DFT results

H/Si(001)-(2×1) (fully covered apart from the reacting sites), band of the wag of SiH2 bonded to two Si (mixed with the bend of SiH bonded to Cl and two Si; one mode per cell) at the reacting site before the step Cl* + H* → HCl(g) (with both atoms from the first of two neighbouring top atoms that aren't dimerised (SiH-Cl and SiH-H); each site atom also has an outer H), 2.4 nm² cell; GGA-PBEsol (remark: not checked against measurements); infrared intensity (per cell, field normal to the surface): 0.0 km/mol